crystal	symmetry	system	method	remark	result
FeKSSe	P2	-	vdW-DF2	-	largest spin moment on one atom 2.761 μB
LaRuIrP2	P4/nmm	(100) surface, 6.3 Å film	PBEsol	-	density of states within about 0.2 eV of the Fermi level 0.846 states/eV per atom
AuLa$_{2}$Ni$_{4}$Sb$_{3}$	P$\bar{4}$m2	neutral lanthanum vacancy, 30-atom cell	PBEsol	-	density of states within about 0.4 eV of the Fermi level 0.638 states/eV per atom
Br$_{5}$ClPtRa	Cm	-	PBEsol	-	hole mass (harmonic mean over directions) 1.362 m_e; energy of mixing from RaPtCl6 and RaPtBr6 in the R-3m structure 2.645 meV/atom
LaPSY	R3m	-	MACE-MPA-0 (machine-learned potential)	-	shear modulus (Hill average) 47.69 GPa; Young's modulus (Hill average) 119.3 GPa; elastic constant C11 142.6 GPa; elastic constant C12 42.35 GPa; elastic constant C13 56.80 GPa; elastic constant C33 120.6 GPa
Co$_{4}$Pt$_{5}$Zn	P4/mmm	iron substitutional on platinum (site 1 of 3), 10% Fe	r²SCAN	-	density of states within about 0.4 eV of the Fermi level 0.671 states/eV per atom; spin polarisation near the Fermi level -58.36 %; largest spin moment on one atom 3.069 μB
AgGaLaSc	-	film with its surfaces parallel to the (110) planes, about 13 Å thick, with In for the outermost Ga	PBEsol	-	density of states within about 0.2 eV of the Fermi level 0.929 states/eV per atom
Ir$_{2}$PbSn	Amm2	-	PBEsol	-	volume 19.9 Å³/atom
Al$_{3}$InN$_{4}$	Pm	carbon substitutional on nitrogen (site 2 of 8), 1 in 16	PBEsol	doubtful	net spin moment of the cell 0.333 μB; largest spin moment on one atom 0.121 μB
Th2N2S	P-3m1	(11-20) surface, 15.9 Å film	HSE06	-	calculated band gap 2.34 eV
KNaPdSe$_{2}$	Cmc2$_{1}$	aluminum substitutional on palladium, 1 in 6	r²SCAN	-	substitution energy 0.05 eV
V3GaC2	P63/mmc	neutral Ga vacancy, 48-atom cell	PBEsol	-	density of states within about 0.4 eV of the Fermi level 0.555 states/eV per atom